Simulation summary

rev-vdW-DF2 run on NiCp(NO) adsorbed on Ni-terminated δ-Ni2Si(100) (axes b < a < c) precovered with 4.8 I per nm², 1.05 nm² surface supercell finished: intra-adsorbate Ni–N bond length = 1.80 Å, intra-adsorbate N–O bond length = 1.19 Å